Simulation summary

PBE run on Al₂Ga₃PAs₄ in R3m, no. 160 finished: electron effective mass = 0.06 m0